Simulation summary

r2SCAN gives the Si_2O≡Si• dangling bond with added SH, near the Al2O3/Si(001) interface (0.6 Å into the Si from interface 2, the lower (001) face of Si against Al2O3) (remark: one site in one model; the passivant also bonds to other atoms; this method missed its lab check) a d(S-H), q = 0 of 1.350 angstrom, a harmonic ν(S-H) at charge state 0 of 2613 1/cm, an anharmonic ν(S-H), q = 0 of 2510 1/cm, a harmonic S–²H stretching frequency, charge state 0 of 1876 1/cm and an anharmonic S-D stretch wavenumber at charge state 0 of 1823 1/cm.